First-principles data

OH⁻ attack on SiH3-F in water leading to Si–F cleavage, extra explicit waters: 3, etchant: 1 M, mechanism: associative; LC-ωPBE-D3(BJ)/SMD//B3LYP-D4 (remark: this method missed its lab check; rough, as its top isn't a saddle); maximum Gibbs energy rise from the reactants or any minimum to a later transition state at 25 °C 33.1 kJ mol⁻¹; per-bond log10 TST rate (rate in s⁻¹) for 1 M etchant at T = 25 °C 7.0
dissociative ionization of gas-phase SiFClBrI by electron impact to give SiFClI⁺ + Br + 2e⁻; PBE0-D3(BJ)//ωB97X-D3(BJ) (remark: not checked against measurements); thermodynamic threshold energy at 0 K 11.75 eV
amorphous indium gallium zinc oxide with an atomic ratio of In:Ga:Zn = 1:3:6, O atom (bonded to 1 Ga and 3 Zn; 3.01 Å from the defect) at an O vacancy holding one H (charge +1; as H on metal; the missing O was bonded to 1 In, 1 Ga and 1 Zn; nearest metals Ga at 2.0 Å, Zn at 2.3 Å, In at 2.7 Å, Zn at 3.3 Å and Zn at 3.5 Å); LAK on r²SCAN geometries (remark: such values missed their lab check; a learned potential made the glass; includes a lasting rearrangement of the glass); oxygen-17 quadrupolar coupling C_Q -1.56 MHz
gas-phase ion-pair formation e⁻ + AlH(NHtBu) → Al(NHtBu)⁺ + H⁻ + e⁻; PBE0-D3(BJ)//ωB97X-D3(BJ) (remark: not checked against measurements); thermodynamic threshold energy at 0 K 8.88 eV
isolated Zn⁰–Re⁰ atom pair, lowest electronic state found, relative to the separated-atom limit; scalar-relativistic MP2 (remark: not checked against measurements); E_int at R = 0.9 Å 267.6 eV
Al(C2H5)2I* → Al(C2H5)I* + C2H5* on Al-terminated θ-CuAl2(001); harmonic transition-state theory on rev-vdW-DF2 (remark: this method missed its lab check on barriers); log10 of the rate constant of the forward reaction in s⁻¹ at 200 °C 8.8; log10 of the rate constant of the forward reaction in s⁻¹ at 300 °C 9.4; log10 of the rate constant of the forward reaction in s⁻¹ at 400 °C 9.7; 300 °C reverse rate constant per site at unit coverages, log10(k/s⁻¹) 8.0; reactive sticking coefficient at 300 °C (log10) 0.0
monoclinic hafnium(IV) oxide (P2_1/c), Ni(Hf), charge +1, spin 1/2, about C1 symmetry, nucleus: O with 1 Ni at 1.85 Å and 2 Hf at 2.10 to 2.14 Å, 2.55 Å from the atom with the most spin; r²SCAN on HSE06 geometries (remark: a lower, rearranged state exists; the ground state is unsure); eQV_zz/h at the ¹⁷O nucleus -7.68 MHz; spin-up minus spin-down electron count in the atom's Voronoi cell 0.048 electrons
gas-phase reaction Ti(C5Me5)(OMe)3 + H2O → Ti(OH)(OMe)3 + C5Me5H; PBE0-D3(BJ) (remark: not checked against measurements); molar enthalpy of reaction, Δ_rH_m, at 298 K 19.8 kJ mol⁻¹; entropy change of the reaction at 298 K and 1 bar 69 J/(mol K)